Calculated properties

Within MACE-MPA-0 (machine-learned potential), SrIrSi (P4/nmm) (remark: doubtful: it relaxed to a cell whose proportions differ from the given one's by over 8%) is found to have a bulk modulus K of 39 GPa. Within SCAN, Ga2NAs (P3m1) (under biaxial strain of -1% in the (0001) plane) is found to have an average volume per atom of 16.4 Å³/atom. CoRhSi4 (P4/mmm) was studied in PET-OMAD-S (machine-learned potential) (remark: doubtful: the cell and its end members may not have kept one structure), where its ΔH_mix relative to CoSi2 (Fm-3m) and RhSi2 (Fm-3m) equals -2.132 meV/atom. Within PET-OMat-S (machine-learned potential), InScAl3Sb5 (Imm2) (remark: without LO-TO splitting) is found to have a maximum zone-center phonon frequency (no LO-TO splitting) of 315 cm^-1. Within LDA, CaInCrF6 (P312) is found to have a net spin moment of 0.33 μ_B/atom. Within HSE06, CsInSe (C2/m) is found to have a calculated lowest direct bandgap of 1.795 eV. Sr4LaZn (P4/mmm) was studied in PBEsol, where its density of states N(E) averaged over approximately E_F ± 0.4 eV equals 1.292 states/eV per atom. Within HSE06+D3(BJ), Zr2PtS4Se2 (P3m1) is found to have a single-crystal elastic constant C13 of 17.97 GPa, a single-crystal elastic constant C33 of 54.81 GPa, a single-crystal elastic constant C44 of 21.44 GPa and a Poisson's ratio from the Hill-averaged bulk and shear moduli of 0.214. K2CaTe2 (Ibam) was studied in PBEsol, where its S-wave velocity of the polycrystalline material equals 1.335 km/s and its elastic Debye temperature θ_D equals 128.7 K. Within HSE12, Ru3Al2Si (P4/mmm) is found to have a density of states N(E) averaged over approximately E_F ± 0.2 eV of 0.285 states/eV per atom. Within r²SCAN, RbCuS (Cmcm) is found to have a formation energy of -0.86 eV/atom. Within HSE06, TaGe (Cmcm) (on the lattice of HfGe) (remark: doubtful) is found to have an average Fermi velocity of 6.168 10⁵ m/s. K2Na2PbO4 (C2/m) was studied in TASK, where its electron effective mass equals 0.68 m₀. Within AM05, TiSiCSn (R3m) is found to have an average volume per atom of 17.3 Å³/atom. SnZn4Se5 (I-4) was studied in r²SCAN (remark: without LO-TO splitting), where its maximum zone-center phonon frequency (no LO-TO splitting) equals 210 cm^-1. Within HSE06, WV2C2 (R-3m) is found to have a lowest optical-branch frequency at the BZ center (negative for an imaginary mode) of 156.3 cm^-1. Zn3SeTe2 (P63mc) was studied in r2SCAN+D4, where its electron effective mass equals 0.14 m₀. InB2AsSb2 (P3m1) was studied in PBEsol, where its formation energy equals 0.28 eV/atom. K3In2Br5 (I4/mmm) (+1.12% shear strain between [110] and [001]) was studied in BLYP, where its E_strain equals 0.082 meV/atom and its tangential stress equals 0.060 GPa. gamma′-Ni4N (under biaxial strain of +1.2% in the (001) plane) was studied in SCAN (remark: doubtful: the cells may be in different spin or electronic states, so their differences needn't come from the stated change), where its density of states N(E) averaged over approximately E_F ± 0.2 eV equals 1.326 states/eV per atom, its spin polarization around the Fermi energy equals -58.16 % and its largest single-site spin moment (m_max) equals 0.830 μB. Within MACE-MPA-0 (machine-learned potential), Ba2TiPbO6 (Fm-3m) (remark: without LO-TO splitting) is found to have a maximum zone-center phonon frequency (no LO-TO splitting) of 691 cm^-1. Within HSE06, Mg2GeO4 (P-3m1) (keeping the Mg2SiO4 lattice) is found to have a calculated lowest direct bandgap of 5.804 eV. When Mg2GeO4 (spinel, Fd-3m) is measured, the optical gap is 5.1 eV (film, spectroscopic ellipsometry). Within MACE-MPA-0+D3(BJ) (machine-learned potential), LaYMo2N6 (Pm) (uniaxial strain ∥ [001]: -2.4%) is found to have an E_strain of 2.641 meV/atom and a uniaxial stress (+ tensile, − compressive) of -2.255 GPa. AlZrZn2 (Amm2) was studied in HSE06, where its density of states N(E) averaged over approximately E_F ± 0.2 eV equals 0.443 states/eV per atom and its average Fermi velocity equals 5.265 10⁵ m/s.